Calculations on Cu1 F6 Nb1 in No. 225 with DFT (r2SCAN) yield a shear modulus of 7.9 GPa, a Young's modulus of 22.6 GPa, a Poisson ratio of 0.43, a density of 3.34 g/cm³, a hydrostatic bulk modulus of 50.4 GPa and a universal anisotropy index of 1.3.
With DFT (r2SCAN), we obtain for Ni3 Pd1 Pt3 in No. 148 a plasma frequency of 4.15 eV, a rms Fermi velocity of 3.03 ×10⁵ m/s, a resistivity times mean free path of 11.8 ×10⁻¹⁶ Ω m², a lowest plasma frequency of 4.03 eV, a highest plasma frequency of 4.40 eV and a resistivity times mean free path along best axis of 10.3 ×10⁻¹⁶ Ω m².
Calculations on Cs2CuI3Br in Immm with r2SCAN+rVV10 yield a magnetisation of 0.019 T and a spin polarisation at Fermi level of -20 %.
Calculations on Cu1 Mg1 O4 V1 in No. 63 with r2SCAN+SOC yield a valence spin splitting of 0.00 meV, a valence spin splitting coefficient α of 0.00 eV Å, a conduction spin splitting of 0.00 meV and a conduction spin splitting coefficient α of 0.00 eV Å.
With r2SCAN+rVV10, we obtain for K2 Pu1 S6 Sc2 in No. 12 a volume of 25.6 Å³ per atom.
Calculations on Mo2 Ni1 Ti2 in No. 139 with DFT (r2SCAN) yield a permittivity at 633 nm (ε1) of 0.38 and a permittivity at 633 nm (ε2) of 35.
With DFT (r2SCAN), we obtain for magnesium aluminum oxide in No. 74 an electron effective mass of 0.40 electron masses.
Calculations on Al1 H6 K2 Li1 in No. 166 with DFT (r2SCAN) yield an electron effective mass of 0.46 electron masses.